Calculated properties

At the PBEsol level, Ta3Cu2 intermetallic (I4/mmm) shows a V/N of 15.3 Å³/atom.
At the PBEsol level, MgZnTe2 (magnesium zinc telluride) (Pmc21) (ε_biax = +2.4% in the (100) plane) shows a total (electronic + ionic) dielectric constant of 9.9.